{"compound": "LaYO3", "space_group": "R-3", "system": "R-3 order with 56% unlike pairs", "method": "r2SCAN meta-GGA", "remark": "doubtful: a label or description may not fit the structure that was computed", "energy per atom referenced to the R-3-ordered phase with 61% unlike pairs [meV atom⁻¹]": -7.006}